First-principles data

Task: estimate the DFT-r2SCAN result for Ni2Co3V (C2/m, monoclinic) (remark: doubtful: the cell and its end members may not have kept one structure).
Answer: energy of mixing from VNi5 and VCo5 in the C2/m structure 12.37 meV/atom